{"formula": "IGZO (InGaZnO4)", "sg": "P2/m", "case": "Va_In, Ga and Zn ordered in rows, charge -3, on the In site with 6 O at 2.15 to 2.21 Å, atom: O with 1 Zn at 1.88 Å and 2 In at 2.06 Å, 2.4 Å from the defect", "xc": "HSE06 ΔSCF on r2SCAN geometries", "remark": "such values missed their lab check", "ΔEB(O 1s) relative to the same site in the perfect lattice [eV]": -1.85, "O 1s core-level shift with respect to the site-averaged pristine bulk value [eV]": -2.09}